aqueous-phase ligand exchange between [WO(OH)3(H2O)2] and C2H4O2 yielding [WO(C2H3O2)(OH)2(H2O)2] + H2O, ligand, in any protonation state: acetate
functional: PBE0-D3(BJ)/SMD//B3LYP-D4 with 12 explicit outer waters
remark: not checked against measurements, and ωB97M-V/SMD's mean absolute error on binding constants is 2.5 log units
log10 of the equilibrium constant at 25 °C: 2.8

the aqueous equilibrium [WO2(OH)2(H2O)2] + C7H6O3 ⇌ [WO(C7H4O3)(OH)2(H2O)] + 2 H2O, ligand, in any protonation state: salicylate
functional: LC-ωPBE-D3(BJ)/SMD//B3LYP-D4 with no outer waters
remark: not checked against measurements, and ωB97M-V/SMD's mean absolute error on binding constants is 9.3 log units
log10 of the equilibrium constant at 25 °C: 2.0

ligand exchange [TiO(OH)4]²⁻ + C2H6O2 → [TiO(C2H4O2)(OH)2]²⁻ + 2 H2O in water, ligand, in any protonation state: ethylene glycol
functional: PBE0-D3(BJ)/SMD//B3LYP-D4 with 12 explicit outer waters
remark: not checked against measurements, and ωB97M-V/SMD's mean absolute error on binding constants is 2.5 log units
log10 of the equilibrium constant at 25 °C: 6.1

conversion of [Ge(OH)4] to [Ge(C6H5O3)(OH)3(H2O)] by uptake of one C6H6O3 molecule in water, ligand, in any protonation state: maltolate
functional: ωB97M-V/SMD//B3LYP-D4 with no outer waters
remark: not checked against measurements, and ωB97M-V/SMD's mean absolute error on binding constants is 9.3 log units
log10 of the equilibrium constant at 25 °C: -1.1
standard Gibbs energy of reaction at 25 °C: 6.4 kJ/mol

[TeO(C2H3O2)(OH)4]⁻ + C2H4O2 = [TeO(C2H3O2)2(OH)3]⁻ + H2O (aqueous), ligand, in any protonation state: acetate
functional: ωB97M-V/C-PCM//B3LYP-D4 with no outer waters
remark: not checked against measurements, and ωB97M-V/SMD's mean absolute error on binding constants is 9.3 log units
log10 of the equilibrium constant at 25 °C: -2.9

the aqueous equilibrium [Sb(OH)3] + H4SiO4 ⇌ [Sb(H3SiO4)(OH)2] + H2O, ligand, in any protonation state: silicate
functional: LC-ωPBE-D3(BJ)/SMD//B3LYP-D4 with no outer waters
remark: not checked against measurements, and ωB97M-V/SMD's mean absolute error on binding constants is 9.3 log units
log10 of the equilibrium constant at 25 °C: 0.5

the aqueous equilibrium [Hf(C2O4)2(OH)2(H2O)]²⁻ + C2H2O4 ⇌ [Hf(C2O4)3(H2O)2]²⁻ + H2O, ligand, in any protonation state: oxalate
functional: r²SCAN-D4/SMD//B3LYP-D4 with 12 explicit outer waters
remark: not checked against measurements, and ωB97M-V/SMD's mean absolute error on binding constants is 2.5 log units
log10 of the equilibrium constant at 25 °C: 11.4

binding of HSO4⁻ to [Pt(OH)4(H2O)2] in water with uptake of one H⁺ to form [Pt(SO4)(OH)2(H2O)3] and H2O, ligand, in any protonation state: sulfate
functional: ωB97M-V/SMD//B3LYP-D4 with no outer waters and a literature proton hydration energy
remark: not checked against measurements, and ωB97M-V/SMD's mean absolute error on binding constants is 9.3 log units
log10 of the equilibrium constant at 25 °C: 4.2
standard Gibbs energy of reaction at 25 °C: -24.2 kJ/mol

aqueous-phase reaction [Hf(OH)2(H2O)6]²⁺ + C2H5NO2 → [Hf(C2H4NO2)(OH)(H2O)4]²⁺ + 3 H2O, ligand, in any protonation state: acetohydroxamate
functional: ωB97M-V/SMD//B3LYP-D4 with 12 explicit outer waters plus a DLPNO-CCSD(T) correction found without them
remark: not checked against measurements, and ωB97M-V/SMD's mean absolute error on binding constants is 2.5 log units
log10 of the equilibrium constant at 25 °C: 10.6

the aqueous equilibrium [Ge(OH)6]²⁻ + C4H6O5 ⇌ [Ge(C4H3O5)(OH)3]²⁻ + 3 H2O, ligand, in any protonation state: L-malate
functional: PBE0-D3(BJ)/SMD//B3LYP-D4 with 12 explicit outer waters
remark: not checked against measurements, and ωB97M-V/SMD's mean absolute error on binding constants is 2.5 log units
log10 of the equilibrium constant at 25 °C: 18.4

[WO2(C3H2O4)(OH)(H2O)]⁻ + C3H4O4 = [WO2(C3H3O4)2(OH)]⁻ + H2O (aqueous), ligand, in any protonation state: malonate
functional: ωB97M-V/SMD//B3LYP-D4 with no outer waters
remark: not checked against measurements, and ωB97M-V/SMD's mean absolute error on binding constants is 9.3 log units
log10 of the equilibrium constant at 25 °C: -1.1
standard Gibbs energy of reaction at 25 °C: 6.5 kJ/mol

[TiO(OH)4]²⁻(aq) + C6H5NO2(aq) ⇌ [TiO(C6H4NO2)(OH)3]²⁻(aq) + H2O, ligand, in any protonation state: picolinate
functional: DLPNO-CCSD(T)/CBS//B3LYP-D4 plus ωB97M-V/SMD solvation with no outer waters
remark: not checked against measurements, and ωB97M-V/SMD's mean absolute error on binding constants is 9.3 log units
log10 of the equilibrium constant at 25 °C: 9.8

aqueous-phase ligand exchange between [Hf(OH)4(H2O)2] and C4H7NO4 yielding [Hf(C4H5NO4)(OH)2(H2O)3] + H2O, ligand, in any protonation state: iminodiacetate
functional: ωB97M-V/C-PCM//B3LYP-D4 with no outer waters
remark: not checked against measurements, and ωB97M-V/SMD's mean absolute error on binding constants is 9.3 log units
log10 of the equilibrium constant at 25 °C: 13.7

ligand exchange [Hf(C6H4O2)(OH)4]²⁻ + C6H6O2 → [Hf(C6H4O2)2(OH)2]²⁻ + 2 H2O in water, ligand, in any protonation state: catecholate
functional: r²SCAN-D4/SMD//B3LYP-D4 with 12 explicit outer waters
remark: not checked against measurements, and ωB97M-V/SMD's mean absolute error on binding constants is 2.5 log units
log10 of the equilibrium constant at 25 °C: 7.5

the aqueous equilibrium [VO2(C3H4O4)(H2O)3]⁺ + C3H4O4 ⇌ [VO(C3H3O4)(C3H4O4)(OH)]⁺ + 3 H2O, ligand, in any protonation state: malonate
functional: ωB97M-V/SMD//B3LYP-D4 with no outer waters
remark: not checked against measurements, and ωB97M-V/SMD's mean absolute error on binding constants is 9.3 log units
log10 of the equilibrium constant at 25 °C: -1.1
standard Gibbs energy of reaction at 25 °C: 6.2 kJ/mol

[Hf(C2H3O2)(OH)(H2O)4]^2+ + C2H4O2 <=> [Hf(C2H3O2)2(H2O)4]^2+ + H2O (aqueous), ligand, in any protonation state: acetate
functional: LC-ωPBE-D3(BJ)/SMD//B3LYP-D4 with no outer waters
remark: not checked against measurements, and ωB97M-V/SMD's mean absolute error on binding constants is 9.3 log units
log10 of the equilibrium constant at 25 °C: 1.5

the aqueous equilibrium [Pt(OH)4(H2O)2] + C2H4O2 ⇌ [Pt(C2H3O2)(OH)3(H2O)2] + H2O, ligand, in any protonation state: acetate
functional: LC-ωPBE-D3(BJ)/SMD//B3LYP-D4 with no outer waters
remark: not checked against measurements, and ωB97M-V/SMD's mean absolute error on binding constants is 9.3 log units
log10 of the equilibrium constant at 25 °C: 6.5

the aqueous equilibrium [Zr(OH)2(H2O)6]²⁺ + C2H4O2 ⇌ [Zr(C2H3O2)(OH)(H2O)5]²⁺ + 2 H2O, ligand, in any protonation state: acetate
functional: ωB97M-V/SMD//B3LYP-D4 with no outer waters
remark: not checked against measurements, and ωB97M-V/SMD's mean absolute error on binding constants is 9.3 log units
log10 of the equilibrium constant at 25 °C: 5.0
standard Gibbs energy of reaction at 25 °C: -28.8 kJ/mol

ligand exchange [Ge(OH)6]²⁻ + C2H4O3 → [Ge(C2H2O3)(OH)4]²⁻ + 2 H2O in water, ligand, in any protonation state: glycolate
functional: LC-ωPBE-D3(BJ)/SMD//B3LYP-D4 with no outer waters
remark: not checked against measurements, and ωB97M-V/SMD's mean absolute error on binding constants is 9.3 log units
log10 of the equilibrium constant at 25 °C: 16.3

the aqueous equilibrium [NbO(C2O4)(OH)(H2O)2] + C2H2O4 ⇌ [NbO(C2HO4)(C2O4)(H2O)2] + H2O, ligand, in any protonation state: oxalate
functional: ωB97M-V/SMD//B3LYP-D4 with 12 explicit outer waters plus a DLPNO-CCSD(T) correction found without them
remark: not checked against measurements, and ωB97M-V/SMD's mean absolute error on binding constants is 2.5 log units
log10 of the equilibrium constant at 25 °C: 0.6

binding of neutral C5H9NO4 to [Zr(OH)4(H2O)2] in water yielding [Zr(C5H8NO4)(OH)3(H2O)] and 2 H2O, ligand, in any protonation state: L-glutamate
functional: PBE0-D3(BJ)/SMD//B3LYP-D4 with 12 explicit outer waters
remark: not checked against measurements, and ωB97M-V/SMD's mean absolute error on binding constants is 2.5 log units
log10 of the equilibrium constant at 25 °C: 6.0

[TaO(OH)4(H2O)]⁻ + C6H6O = [Ta(C6H5O)(OH)5]⁻ + H2O (aqueous), ligand, in any protonation state: phenolate
functional: LC-ωPBE-D3(BJ)/SMD//B3LYP-D4 with no outer waters
remark: not checked against measurements, and ωB97M-V/SMD's mean absolute error on binding constants is 9.3 log units
log10 of the equilibrium constant at 25 °C: 2.1

equilibrium [Ge(OH)5]⁻ + C2H5NO2 ⇌ [Ge(C2H3NO2)(OH)3]⁻ + 2 H2O in aqueous solution, ligand, in any protonation state: acetohydroxamate
functional: ωB97M-V/SMD//B3LYP-D4 with no outer waters
remark: not checked against measurements, and ωB97M-V/SMD's mean absolute error on binding constants is 9.3 log units
log10 of the equilibrium constant at 25 °C: 6.4
standard Gibbs energy of reaction at 25 °C: -36.4 kJ/mol

aqueous-phase reaction [TiO(H2O)5]²⁺ + C2H8O7P2 → [Ti(C2H8O7P2)(OH)2(H2O)2]²⁺ + 2 H2O, ligand, in any protonation state: 1-hydroxyethane-1,1-diphosphonate
functional: ωB97M-V/SMD//B3LYP-D4 with no outer waters
remark: not checked against measurements, and ωB97M-V/SMD's mean absolute error on binding constants is 9.3 log units
log10 of the equilibrium constant at 25 °C: 2.3
standard Gibbs energy of reaction at 25 °C: -13.1 kJ/mol

the aqueous equilibrium [NbO(OH)3(H2O)2] + Br⁻ + H⁺ ⇌ [NbOBr(OH)2(H2O)2] + H2O
functional: r²SCAN-D4/SMD//B3LYP-D4 with 12 explicit outer waters
remark: not checked against measurements, and ωB97M-V/SMD's mean absolute error on binding constants is 2.5 log units
log10 of the equilibrium constant at 25 °C: -2.7

aqueous-phase reaction [Hf(OH)2(H2O)6]²⁺ + C9H7NO → [Hf(C9H6NO)(OH)(H2O)5]²⁺ + 2 H2O, ligand, in any protonation state: 8-hydroxyquinolinate
functional: r²SCAN-D4/SMD//B3LYP-D4 with 12 explicit outer waters
remark: not checked against measurements, and ωB97M-V/SMD's mean absolute error on binding constants is 2.5 log units
log10 of the equilibrium constant at 25 °C: 9.7

conversion of [MoO(OH)3(H2O)] to [MoO(H2PO4)(OH)2(H2O)2] by uptake of one H3PO4 molecule in water, ligand, in any protonation state: phosphate
functional: ωB97M-V/SMD//B3LYP-D4 with 12 explicit outer waters
remark: not checked against measurements, and ωB97M-V/SMD's mean absolute error on binding constants is 2.5 log units
log10 of the equilibrium constant at 25 °C: 4.5
standard Gibbs energy of reaction at 25 °C: -25.8 kJ/mol

binding of neutral C3H7NO3 to [Hf(OH)4(H2O)2] in water yielding [Hf(C3H6NO3)(OH)3(H2O)] and 2 H2O, ligand, in any protonation state: L-serinate
functional: r²SCAN-D4/SMD//B3LYP-D4 with 12 explicit outer waters
remark: not checked against measurements, and ωB97M-V/SMD's mean absolute error on binding constants is 2.5 log units
log10 of the equilibrium constant at 25 °C: 4.5

complex formation in aqueous solution according to [VO(C2H5NO2)(OH)2(H2O)2]⁺ + C2H5NO2 ⇄ [VO2(C2H5NO2)2(H2O)]⁺ + 2 H2O, ligand, in any protonation state: glycinate
functional: ωB97M-V/SMD//B3LYP-D4 with 12 explicit outer waters
remark: not checked against measurements, and ωB97M-V/SMD's mean absolute error on binding constants is 2.5 log units
log10 of the equilibrium constant at 25 °C: 2.4
standard Gibbs energy of reaction at 25 °C: -13.8 kJ/mol

[Zr(C5H7O2)(OH)(H2O)4]^2+ + C5H8O2 <=> [Zr(C5H7O2)2(H2O)4]^2+ + H2O (aqueous), ligand, in any protonation state: acetylacetonate
functional: ωB97M-V/SMD//B3LYP-D4 with no outer waters
remark: not checked against measurements, and ωB97M-V/SMD's mean absolute error on binding constants is 9.3 log units
log10 of the equilibrium constant at 25 °C: 5.6
standard Gibbs energy of reaction at 25 °C: -31.9 kJ/mol

[TiO(H2O)5]^2+ + C9H7NO <=> [TiO(C9H7NO)(H2O)4]^2+ + H2O (aqueous), ligand, in any protonation state: 8-hydroxyquinolinate
functional: ωB97M-V/SMD//B3LYP-D4 with 12 explicit outer waters
remark: not checked against measurements, and ωB97M-V/SMD's mean absolute error on binding constants is 2.5 log units
log10 of the equilibrium constant at 25 °C: 7.4
standard Gibbs energy of reaction at 25 °C: -42.0 kJ/mol

equilibrium [TaO(OH)4(H2O)]⁻ + C7H6O3 ⇌ [TaO(C7H4O3)(OH)2(H2O)]⁻ + 2 H2O in aqueous solution, ligand, in any protonation state: salicylate
functional: PBE0-D3(BJ)/SMD//B3LYP-D4 with no outer waters
remark: not checked against measurements, and ωB97M-V/SMD's mean absolute error on binding constants is 9.3 log units
log10 of the equilibrium constant at 25 °C: 10.1